First-principles data

| Crystal | Space group | System | Method | Remark | Result |
|---|---|---|---|---|---|
| CrSbS2 | R-3m | - | r2SCAN+SOC | - | orbital moment μL of Cr for spins parallel to the c axis -0.014 μ_B; orbital moment per Cr atom (M ∥ a) -0.017 μ_B |
| Cl1 H2 Hg1 N1 | Pmma | - | r2SCAN+rVV10 | - | principal EFG component Vzz at the Hg site -72.4 ×10²¹ V/m²; EFG asymmetry parameter η at the Hg site 0.02; magnitude of CQ(Hg) 678 MHz; highest NQR transition frequency for Hg 339 MHz; EFG asymmetry parameter η at the N site 0.90 |
| In1 Ni2 Pt9 | P4/mmm | - | r2SCAN+SOC | - | anisotropy constant K 0.56 MJ/m³; anisotropy energy E_ani 0.31 meV per magnetic atom |
| Cr(110)/LiGaO2(100) (β-NaFeO2 type) interface | - | - | r2SCAN+rVV10 | this method failed a lab check: a work of adhesion's change between two substrates | reversible work per unit area to separate the interface into two free surfaces 1.72 J m⁻²; work of adhesion Wad (at most 2γ_metal) 1.72 J m⁻²; wetting angle θ 117 deg |
| zircon-type GdVO4 | - | Gd 3d5/2 photoelectron line | HSE06 | - | binding energy below the valence band edge 1179.40 eV |
| Fe6 Pd5 Rh1 | Immm | - | r2SCAN+SOC | - | m_orb(Rh) for M ∥ b 0.054 μ_B; orbital moment per Rh atom (M ∥ a) 0.051 μ_B |
| Fe7 Hf2 | C2/m | - | r2SCAN | - | elastic constant C33 223 GPa |
| Li2La2Si3 | Cmcm | electrons | r2SCAN+SOC | The undoped crystal's own electrons and holes change the coefficient by 10 μV/K or more up to 10²⁰ per cm³ at 300 K, up to 10²¹ at 600 K and up to 10²¹ at 900 K, and the second set's often at heavier doping and lower temperature too. Those values hang on the overlap, and on giving electrons and holes the same relaxation time. r2SCAN can close a real gap | thermoelectric power at 300 K and a carrier density of 1e+18 cm⁻³ -14 μV/K; thermoelectric power at 300 K and a carrier density of 1e+19 cm⁻³ -14 μV/K |
| Rb3Li2GaF9 | P-3m1 | - | HSE06 | - | computed band gap 0.26 eV |
| PdH/Si(110) contact | - | - | r2SCAN with HSE06 band edges | this method failed its lab check | n-type Schottky barrier height 0.72 eV; p-type Schottky barrier height 0.40 eV |
| Br3 Ir1 | C2/m | - | r2SCAN+rVV10 | - | principal EFG component Vzz at the Ir site 3.40 ×10²¹ V/m²; EFG asymmetry parameter η at the Ir site 0.03; magnitude of CQ(Ir) 67.1 MHz; highest NQR transition frequency for Ir 33.6 MHz |
| Sb2 Sn1 Zn1 | I-42d | H_i | DD-RSH-CAM | - | charge-state transition level (+/-) referenced to the VBM 0.38 eV; charge-state transition level (+/-) under the CBM 0.27 eV |
| amorphous Ni59Ti25Nb9Zr7 | - | - | r2SCAN | a learned potential made the glass; the density missed its lab check | mean coordination by solid-angle shells 12.203; mean bond length by solid-angle shells 2.677 Å |
| Na1 O8 Ta3 | Ibam | Na_Ta, 8j site at (0.24, 0.26, 0), most favorable growth conditions for the defect | r2SCAN with HSE06 band edges | - | defect formation energy of the +4 charge state for EF at the valence band edge 1.55 eV |
| Co3 Ni2 Rh2 | C2/m | - | r2SCAN+SOC | - | orbital contribution to the Ni magnetic moment with spins oriented along [1 0 −0.22] 0.057 μ_B; orbital contribution to the Rh magnetic moment with spins oriented along [1 0 −0.22] 0.052 μ_B; orbital contribution to the Ni magnetic moment with spins oriented along [0.26 0 1] 0.057 μ_B; orbital contribution to the Rh magnetic moment with spins oriented along [0.26 0 1] 0.054 μ_B |
| Na2GaCrF8 | Cmmm | - | r2SCAN+SOC | - | anisotropy constant K 0.051 MJ/m³; anisotropy energy E_ani 0.048 meV per magnetic atom |
| Cu4 Mn1 Zn1 | C2/m | - | r2SCAN+SOC | - | m_orb(Mn) for M ∥ b 0.011 μ_B; orbital contribution to the Mn magnetic moment with spins oriented along [1 0 −0.03] 0.010 μ_B |
| Ag1 As1 Ba6 | P-31c | - | r2SCAN | - | EFG asymmetry parameter η at the Ba site 0.23; principal EFG component Vzz at the Ag site -0.07 ×10²¹ V/m²; EFG asymmetry parameter η at the Ag site 0.00 |
| Bi(0001) on Ga2O3(100) (β-gallia structure) | - | - | r2SCAN+rVV10 | - | interfacial spacing d 2.96 angstrom |
| Ba2 Mg1 Pt2 | Ibam | - | r2SCAN | - | principal EFG component Vzz at the Pt site -15.5 ×10²¹ V/m²; EFG asymmetry parameter η at the Pt site 0.90 |
| amorphous Si66La29P5 oxide | - | - | r2SCAN+U with HSE06's shift | a learned potential made the glass | computed optical band gap (Tauc) 6.438 eV; refractive index (633 nm) 1.665 |
| MoSeS on BiTeCl | - | - | r2SCAN+rVV10 | - | interface dipole Δ 0.017 eV |
| non-crystalline Si0.4286N0.5714 | - | V_N, site-averaged, electron reservoir at the VBM and atomic reservoir of N2 molecules | HSE06 | this method failed its lab check in oxides; a learned potential made the glass; a lower structure may be missing | formation energy of the +1 charge state 0.67 eV; formation energy of the 0 charge state 3.08 eV; formation energy of the -1 charge state 5.66 eV |
| Ag1 Au2 Sn8 | C2/m | 197Au Mössbauer parameters | r2SCAN | - | Au quadrupole splitting -0.89 mm/s; principal EFG component Vzz at the Au site -7.54 ×10²¹ V/m²; EFG asymmetry parameter η at the Au site 0.86 |
| Pt1 Yb2 | Pnma | - | r2SCAN | - | principal EFG component Vzz at the Pt site -11.2 ×10²¹ V/m²; EFG asymmetry parameter η at the Pt site 0.18 |
| a-Fe70B24Nb6 | - | - | r2SCAN | a learned potential made the glass; the density missed its lab check | elastic modulus (E) 169.242 GPa; mean coordination by solid-angle shells 12.010; mean bond length by solid-angle shells 2.477 Å |
| Ti2Ni2IrPtGa2 | Pm | - | r2SCAN | - | distance between the nearest nickel and gallium atoms 2.53 angstrom; distance between the nearest titanium and nickel atoms 2.56 angstrom; distance between the nearest titanium and iridium atoms 2.58 angstrom; distance between the nearest platinum and gallium atoms 2.61 angstrom |
| zircon ScVO4 | - | Mo_V, in the growth environment that most promotes this defect | r2SCAN with HSE06 band edges | further charges may be stable | defect formation energy of the +1 charge state for EF at the valence band edge -2.61 eV; defect formation energy of the 0 charge state for EF at the valence band edge 1.00 eV |
| film of LaScO3(001) on PbS(110) | - | - | r2SCAN+rVV10 with HSE06 band edges | this method missed its lab check | conduction band offset ΔEc (positive if lower in PbS) 3.26 eV |
| Ge4 Ir3 Ni1 Sr2 | P-4m2 | - | r2SCAN | - | elastic constant C66 24.0 GPa |
| Au2 Sb1 Te1 | R-3m | - | r2SCAN | - | principal EFG component Vzz at the Au site 0.08 ×10²¹ V/m²; EFG asymmetry parameter η at the Au site 0.00; magnitude of CQ(Au) 1.04 MHz; highest NQR transition frequency for Au 0.518 MHz |
| Bi(0001)/CaF2(111) (fluorite type) interface | - | - | r2SCAN+rVV10 | this method failed a lab check: a work of adhesion's change between two substrates | wetting angle θ 97 deg |